A surface Cu atom (bonded to 9 Cu, and to 2 C of the adsorbate; 0.2 Å above the adsorbate-free surface's top heavy atom) beside intact adsorbed (1,3-cyclohexadiene)(methylcyclopentadienyl)iridium on clean Cu(111) surface (surface coverage 0.67 nm⁻²) was studied in PBEsol ΔSCF on r2SCAN+rVV10 geometries (remark: its lab check passed, but had no case like this; partly dissociated, with a bond stretched by over 18%), where its Cu 2p3/2 binding energy (referenced to the Fermi level, calibrated to one measured line) equals 932.74 eV and its copper 2p3/2 core-electron binding energy shift (ΔCEBE) from the same level in the substrate equals -0.07 eV.